Simulation summary

La3IrO7 (Cmcm) / r2SCAN+rVV10 / net moment 0.00 μB per atom
SnLa2Te3 (P2_1/m) / r2SCAN+rVV10 / net moment 0.00 μB per atom
IrF6 (R-3) / HSE / net moment 0.00 μB per atom
PtYCl7 (R3) / r2SCAN+D4 / net moment 0.00 μB per atom
Ti3O2 (Amm2) / r²SCAN / net moment 0.00 μB per atom
MoOF (Pmn2_1) / r2SCAN+U / net moment 0.00 μB per atom
Ni2ZrSc (Amm2) / r²SCAN / net moment 0.00 μB per atom
cubic antiperovskite Li3OCl / HSE / net moment 0.00 μB per atom